Computed values

Compound  Symmetry  System  Method  Remark  Formation enthalpy [eV atom⁻¹]  experiment
AgCuIn  P3m1, #156  -  r2SCAN+rVV10  doubtful: it includes the strain energy of another functional's geometry  0.2  -
4H-ZnS  P63mc  started as P63mc (form 1)  PBE+D4  doubtful: it includes the strain energy of another functional's geometry  -0.9  ZnS (zinc blende, F-43m): formation enthalpy -49.2 kcal/mol (298 K)
Si2Sn  I-4m2, #119  -  DFT-LDA  doubtful: it includes the strain energy of another functional's geometry  0.2  -
MgGeN2  P3m1  -  PBEsol+D3  doubtful: it includes the strain energy of another functional's geometry  -0.5  -